Within r²SCAN+rVV10 with HSE06 band edges, R-3m KErTe2(10-14) on I-42d CuInS2(101) (remark: 4f levels left out) is found to have a valence band offset Ev(KErTe2) − Ev(CuInS2) of 0.159 eV and a conduction band offset Ec(KErTe2) − Ec(CuInS2) of 0.617 eV. Within r²SCAN+rVV10, AlAs (100) [F-43m] with a VNi3 (001) [I4/mmm] overlayer is found to have a minimum distance across the interface d_min of 2.37 Å and a dipole-induced potential shift at the interface of -1.16 eV. Within HSE06+SOC, GaAs0.25P0.75/Si0.125Ge0.875 on GaAs0.25P0.75(110) (remark: this method failed a lab check: barrier for electrons) is found to have a conduction band offset Ec(Si0.125Ge0.875) − Ec(GaAs0.25P0.75) of -0.519 eV. Hg0.125Zn0.8125Mg0.0625Te/Al0.5Ga0.5Sb on GaSb(110) was studied in HSE06+SOC (remark: this method failed a lab check: barrier for electrons), where its conduction band offset Ec(Al0.5Ga0.5Sb) − Ec(Hg0.125Zn0.8125Mg0.0625Te) equals 0.0220 eV. Within r²SCAN+rVV10 with HSE06 band edges, the InF3 (01-12) [R-3c]/LaBO3 (100) [Pnma] heterointerface, coincidence cell 2 is found to have a valence band offset Ev(InF3) − Ev(LaBO3) of -2.79 eV and a conduction band offset Ec(InF3) − Ec(LaBO3) of -3.08 eV. ZrO2 (001) [P4_2/nmc] with a V2AlC (0001) [P6_3/mmc] overlayer was studied in r²SCAN+rVV10, where its minimum distance across the interface d_min equals 1.98 Å and its dipole-induced potential shift at the interface equals 0.853 eV. P63/mmc Ru(0001) on R-3m Bi2Se3(0001) was studied in r²SCAN+rVV10 with HSE06 band edges (remark: this method failed a lab check: a barrier's change between two metals on one substrate), where its p-type Schottky barrier height equals 1.15 eV. Within r²SCAN+rVV10, CaSb2O6 (10-12) [P-31m] with a Zr3GeO8 (001) [I-42m] overlayer is found to have a work of separation of 1.68 J/m², a minimum distance across the interface d_min of 2.05 Å and a dipole-induced potential shift at the interface of -0.505 eV.